First-principles data

When a Ti3FeRh2(110) slab in P4/mmm (4.1 Å thick) is calculated with GGA-PBEsol (remark: doubtful), the N(E) within ~0.2 eV of E_F is 0.821 states/eV per atom. We ran PBEsol+D3(BJ) on an ordered Ga0.2Al0.8As0.2Sb0.8(11-20) slab in R3m (4.3 Å thick) and found that its E_vac − E_VBM is 5.11 eV.